Simulation summary

Q: What does HSE06 give for a substitutional As impurity at the Ga site in wurtzite gallium nitride (space group P6_3mc, #186) (q = +2)?
A: The distance between As and its 4 nearest N neighbours is 1.83 Å and the force constant k of the As–N stretch (4 nearest N atoms) is 13.4 eV/Å².